{"compound": "KAu5", "space_group": "P6/mmm, #191", "system": "r²SCAN geometry", "method": "HSE06 + Boltzmann transport with a constant mean free path", "remark": "not checked against measurements", "orbital MR (B ⊥ I, Bλ = 100 T nm, three-axis average) [%]": 2.2, "orbital MR (B ⊥ I, Bλ = 1000 T nm, three-axis average) [%]": 48, "ordinary (orbital) longitudinal magnetoresistance averaged over three axes at a field–mean-free-path product of 100 T nm [%]": 1.1, "ordinary (orbital) longitudinal magnetoresistance averaged over three axes at a field–mean-free-path product of 1000 T nm [%]": 19}
{"compound": "α-Ta5Si3", "system": "r²SCAN geometry", "method": "HSE06 + Boltzmann transport with a constant mean free path", "remark": "not checked against measurements", "orbital MR (B ⊥ I, Bλ = 100 T nm, three-axis average) [%]": 3.5, "orbital MR (B ⊥ I, Bλ = 1000 T nm, three-axis average) [%]": 63, "ordinary (orbital) longitudinal magnetoresistance averaged over three axes at a field–mean-free-path product of 100 T nm [%]": 1.9, "ordinary (orbital) longitudinal magnetoresistance averaged over three axes at a field–mean-free-path product of 1000 T nm [%]": 28}
{"compound": "Na2HgPb", "space_group": "Cmcm, #63", "system": "r2SCAN-optimized geometry, lattice parameters a > b > c", "method": "r2SCAN + Boltzmann transport with a constant mean free path", "remark": "not checked against measurements", "orbital MR (B ⊥ I, Bλ = 100 T nm, three-axis average) [%]": 6.4, "orbital MR (B ⊥ I, Bλ = 1000 T nm, three-axis average) [%]": 160, "ordinary (orbital) longitudinal magnetoresistance averaged over three axes at a field–mean-free-path product of 100 T nm [%]": 2.5, "ordinary (orbital) longitudinal magnetoresistance averaged over three axes at a field–mean-free-path product of 1000 T nm [%]": 32}
{"compound": "LaCoSi3", "space_group": "I4mm", "system": "r2SCAN structure", "method": "r2SCAN + Boltzmann transport with a constant mean free path", "remark": "not checked against measurements", "orbital MR (B ⊥ I, Bλ = 100 T nm, three-axis average) [%]": 0.78, "orbital MR (B ⊥ I, Bλ = 1000 T nm, three-axis average) [%]": 31, "ordinary (orbital) longitudinal magnetoresistance averaged over three axes at a field–mean-free-path product of 100 T nm [%]": 0.35, "ordinary (orbital) longitudinal magnetoresistance averaged over three axes at a field–mean-free-path product of 1000 T nm [%]": 12}
{"compound": "YPb3", "space_group": "Pm-3m, #221", "system": "r²SCAN geometry", "method": "HSE06 + Boltzmann transport with a constant mean free path", "remark": "not checked against measurements", "orbital MR (B ⊥ I, Bλ = 100 T nm, three-axis average) [%]": 2.9, "orbital MR (B ⊥ I, Bλ = 1000 T nm, three-axis average) [%]": 51, "ordinary (orbital) longitudinal magnetoresistance averaged over three axes at a field–mean-free-path product of 100 T nm [%]": 2.1, "ordinary (orbital) longitudinal magnetoresistance averaged over three axes at a field–mean-free-path product of 1000 T nm [%]": 29}
{"compound": "WC-type NbN", "system": "r²SCAN geometry", "method": "r2SCAN + spin-orbit coupling + Boltzmann transport with a constant mean free path", "remark": "not checked against measurements", "orbital MR (B ⊥ I, Bλ = 100 T nm, three-axis average) [%]": 1.1, "orbital MR (B ⊥ I, Bλ = 1000 T nm, three-axis average) [%]": 84, "ordinary (orbital) longitudinal magnetoresistance averaged over three axes at a field–mean-free-path product of 100 T nm [%]": 0.048, "ordinary (orbital) longitudinal magnetoresistance averaged over three axes at a field–mean-free-path product of 1000 T nm [%]": 1.2}
{"compound": "Lu5Ir2", "space_group": "C2/c", "system": "r2SCAN structure, axes b < c < a", "method": "r2SCAN + spin-orbit coupling + Boltzmann transport with a constant mean free path", "remark": "not checked against measurements", "orbital MR (B ⊥ I, Bλ = 100 T nm, three-axis average) [%]": 2.9, "orbital MR (B ⊥ I, Bλ = 1000 T nm, three-axis average) [%]": 71, "ordinary (orbital) longitudinal magnetoresistance averaged over three axes at a field–mean-free-path product of 100 T nm [%]": 1.4, "ordinary (orbital) longitudinal magnetoresistance averaged over three axes at a field–mean-free-path product of 1000 T nm [%]": 29}
{"compound": "cubic Laves phase SrPd2", "space_group": "Fd-3m", "system": "r2SCAN structure", "method": "r2SCAN + Boltzmann transport with a constant mean free path", "remark": "not checked against measurements", "orbital MR (B ⊥ I, Bλ = 100 T nm, three-axis average) [%]": 1.3, "orbital MR (B ⊥ I, Bλ = 1000 T nm, three-axis average) [%]": 61, "ordinary (orbital) longitudinal magnetoresistance averaged over three axes at a field–mean-free-path product of 100 T nm [%]": 0.39, "ordinary (orbital) longitudinal magnetoresistance averaged over three axes at a field–mean-free-path product of 1000 T nm [%]": 8.0}